First-principles data

1. discandium carbide (#164): DFT-r2SCAN density 3.13 g/cm^3, E_hull (compound itself excluded from the hull) 26 meV per atom, crystal binding energy relative to isolated atoms 5.77 eV per atom, electronic DOS g(EF) 0.44 per eV per atom
2. columbite-type MgV2O6 (Pbcn): DFT-r2SCAN density 4.07 g/cm^3, E_hull (compound itself excluded from the hull) 21 meV per atom, crystal binding energy relative to isolated atoms 5.78 eV per atom
3. Pd₂Sc₅ (#66): DFT-r2SCAN density 4.99 g/cm^3, E_hull (compound itself excluded from the hull) 40 meV per atom, crystal binding energy relative to isolated atoms 4.58 eV per atom, electronic DOS g(EF) 0.79 per eV per atom
4. CuAl2-type dimanganese boride: DFT-r2SCAN density 7.30 g/cm^3, E_hull (compound itself excluded from the hull) 40 meV per atom, crystal binding energy relative to isolated atoms 4.49 eV per atom, electronic DOS g(EF) 0.30 per eV per atom [expt.: density = 7.19 g/cm³ (CuAl2 type, X-ray density, X-ray diffraction)]
5. Pb2Mn2CrO9 (P-1): r2SCAN+U density 6.51 g/cm^3, E_hull (compound itself excluded from the hull) -6 meV per atom
6. CuRh₂Y₃ (#123): DFT-r2SCAN density 7.31 g/cm^3, E_hull (compound itself excluded from the hull) 23 meV per atom, crystal binding energy relative to isolated atoms 5.18 eV per atom, electronic DOS g(EF) 0.61 per eV per atom
7. kyanite-type Al₂GeO₅: DFT-r2SCAN density 4.43 g/cm^3, E_hull (compound itself excluded from the hull) -12 meV per atom, crystal binding energy relative to isolated atoms 5.92 eV per atom
8. NbTaO₅ (#62): DFT-r2SCAN density 4.70 g/cm^3, E_hull (compound itself excluded from the hull) 89 meV per atom, crystal binding energy relative to isolated atoms 6.99 eV per atom
9. Ta4SiB (P4/mcc): DFT-r2SCAN density 14.31 g/cm^3, E_hull (compound itself excluded from the hull) 12 meV per atom, crystal binding energy relative to isolated atoms 7.71 eV per atom, electronic DOS g(EF) 0.34 per eV per atom
10. Sb₄S₃ (#62): r2SCAN+D4 density 4.46 g/cm^3, E_hull (compound itself excluded from the hull) 78 meV per atom
11. V3C2 (R-3m): DFT-r2SCAN density 5.84 g/cm^3, E_hull (compound itself excluded from the hull) 21 meV per atom, crystal binding energy relative to isolated atoms 6.45 eV per atom, electronic DOS g(EF) 0.47 per eV per atom
12. Rh₂HfSc (#225): DFT-r2SCAN density 10.54 g/cm^3, E_hull (compound itself excluded from the hull) 22 meV per atom, crystal binding energy relative to isolated atoms 6.31 eV per atom, electronic DOS g(EF) 0.78 per eV per atom
13. CdBiO₃ (#146): DFT-r2SCAN density 8.51 g/cm^3, E_hull (compound itself excluded from the hull) 22 meV per atom, crystal binding energy relative to isolated atoms 3.53 eV per atom
14. Ir₂Mg (#194): DFT-r2SCAN density 14.03 g/cm^3, E_hull (compound itself excluded from the hull) 19 meV per atom, crystal binding energy relative to isolated atoms 5.62 eV per atom, electronic DOS g(EF) 0.73 per eV per atom
15. Zn₂SiS₄ (#121): DFT-r2SCAN density 3.29 g/cm^3, E_hull (compound itself excluded from the hull) 5 meV per atom, crystal binding energy relative to isolated atoms 3.66 eV per atom
16. SnSmLi (#186): DFT-r2SCAN density 6.27 g/cm^3, E_hull (compound itself excluded from the hull) -72 meV per atom, electronic DOS g(EF) 0.17 per eV per atom
17. Tl₇Dy (#225): DFT-r2SCAN density 11.77 g/cm^3, E_hull (compound itself excluded from the hull) 32 meV per atom, electronic DOS g(EF) 0.46 per eV per atom
18. Al₆Fe₅ (#71), spin-unpolarized: DFT-r2SCAN density 5.35 g/cm^3, crystal binding energy relative to isolated atoms 4.10 eV per atom, electronic DOS g(EF) 1.351 per eV per atom
19. Zn₂CdMg₂Se₅ (#36): r2SCAN+rVV10 density 4.57 g/cm^3, E_hull (compound itself excluded from the hull) 20 meV per atom, crystal binding energy relative to isolated atoms 3.23 eV per atom
20. LaIn3S6 (P21/m): r2SCAN+rVV10 density 5.03 g/cm^3, E_hull (compound itself excluded from the hull) 17 meV per atom, crystal binding energy relative to isolated atoms 4.27 eV per atom [expt.: LaIn3S6 (orthorhombic, Pbam): density = 4.1 g/cm³ (directly measured density)]
21. Os₃Mo (#221): DFT-r2SCAN density 19.20 g/cm^3, E_hull (compound itself excluded from the hull) 90 meV per atom, crystal binding energy relative to isolated atoms 7.46 eV per atom, electronic DOS g(EF) 0.75 per eV per atom
22. titanium(III) oxyfluoride (#84): DFT-r2SCAN density 4.02 g/cm^3, E_hull (compound itself excluded from the hull) 25 meV per atom, crystal binding energy relative to isolated atoms 6.16 eV per atom [expt.: TiOF (rutile, P42/mnm): density = 4.22 g/cm³ (X-ray density, X-ray cell)]
23. Au₃Sc (#59): DFT-r2SCAN density 14.71 g/cm^3, E_hull (compound itself excluded from the hull) 10 meV per atom, crystal binding energy relative to isolated atoms 4.26 eV per atom, electronic DOS g(EF) 0.38 per eV per atom
24. AuPd₄Mg₃ (#65): DFT-r2SCAN density 9.20 g/cm^3, E_hull (compound itself excluded from the hull) -17 meV per atom, crystal binding energy relative to isolated atoms 3.78 eV per atom, electronic DOS g(EF) 0.21 per eV per atom